Simulation summary

first Al-As hydrolysis transition state (AlAs cluster model Al(OH)2(H2O)-AsH2, aqueous), 3 further explicit waters, in pure water, hydrolysis; at this point: Al-As breaks by ωB97M-V/SMD//B3LYP-D4 → bond order (Wiberg) of the Al–As linkage to the departing fragment 0.23, IAO charge on the central Al atom 1.50 e, IAO charge q(As) of the leaving atom -0.62 e
third TS for oxidizing the Al-As bond of the Al(OH)2(H2O)-AsH2 model of AlAs with H2O2 in aqueous solution, 3 further explicit waters, etchant at 1 mol/L, multistep oxidation; at this point: As-O forms, Al-As breaks, O-O breaks and H transfer by ωB97M-V/SMD//B3LYP-D4 → bond order (Wiberg) of the Al–As linkage to the departing fragment 0.58, IAO charge on the central Al atom 1.33 e, IAO charge q(As) of the leaving atom -0.31 e